| formula | theory | calculated smallest direct band-gap energy E$_{g}$,dir [eV] |
|---|---|---|
| stillwellite-type BaBPO$_{5}$ | HSE06 | 7.53 |